Simulation summary

Compound  Symmetry  Case  expt.  Functional  Remark  Result
MoSe3TaTe  -  isolated sheet, under an in-plane biaxial strain of -2%  -  DFT-PBEsol  doubtful  work function φ 5.38 eV
HfSn2TiO8  C2/m  -  -  DFT-PBEsol  -  transverse sound velocity vt of the polycrystalline aggregate 3.751 km/s; Debye temperature from elastic wave velocities 547.7 K
N8Si3Ti3  R3  -  -  DFT-PBE  -  hole effective mass mh* harmonically averaged over directions 1.603 m₀
AlO6ScY2  P4/mmm  -  -  DFT-HSE06  -  calculated Eg 3.87 eV
Au3Mg  P63/mmc  -  -  PET-OMat-S (machine-learned potential)  -  lowest ω_opt(Γ) (< 0 if imaginary) 47.10 cm^-1
Co2Ni3Si10  Immm  -  -  PET-OMat-S (machine-learned potential)  without LO-TO splitting  maximum zone-center phonon frequency (no LO-TO splitting) 393 cm^-1
HgPbSeTe  R3m  at a pressure of 0.5 GPa  -  DFT-r2SCAN  -  N(E) within ~0.2 eV of EF 0.204 states/eV per atom; mean carrier speed at the Fermi energy 4.565 10⁵ m/s
wurtzite BrLi  -  -  -  PET-MAD-S 1.6 (machine-learned potential)  -  lowest ω_opt(Γ) (< 0 if imaginary) 43.42 cm^-1
Cs2LiFeF6  P-3m1  on the lattice of Rb2LiFeF6  -  HSEsol  -  magnetic moment per atom 0.50 μB/atom
LiNaTa2O6  R3  -  -  SevenNet-0+D3(BJ) (machine-learned potential)  -  elastic stiffness coefficient c44 70.31 GPa; VRH Poisson's ratio 0.248; longitudinal sound speed in the polycrystalline material 5.436 km/s; transverse sound velocity vt of the polycrystalline aggregate 3.146 km/s; Debye temperature from elastic wave velocities 462.3 K
HfZrTi2O8  Pm  +1.6% biaxial strain in the (001) plane, other dimensions held  -  DFT-PBE  doubtful  hole effective mass mh* harmonically averaged over directions 2.721 m₀
orthorhombic BaO3Ti  -  -2.4% biaxial strain parallel to (001)  unstrained BaO3Ti (perovskite, P4mm): band gap 3.3 eV (approximate)  GW (G0W0 from PBE)  -  calculated Eg 3.67 eV
MoNbS3Se  P3m1  at a pressure of 4.5 GPa  -  GFN1-xTB (tight binding)  -  N(E) within ~0.2 eV of EF 0.749 states/eV per atom
Cs2Pt  P63/mmc  -  -  DFT-PBEsol  doubtful  atomic volume 35.4 Å³ per atom
Fe7Pd  Cmmm  -  -  DFT-PBEsol  -  magnetic moment per atom 2.17 μB/atom
CaO4S  F-43m  uniaxial strain ε = +1% along [001]  unstrained CaO4S (orthorhombic, Cmcm): density 2.96 g/cm³ (298 K)  DFT-PBEsol  -  density 1.494 g/cm3; ⟨dNN⟩ 1.595 Å; minimum first-shell distance around S 1.477 Å; longest S–X distance (X = first-shell neighbor) 1.477 Å; strain averaged over the two transverse directions -0.473 %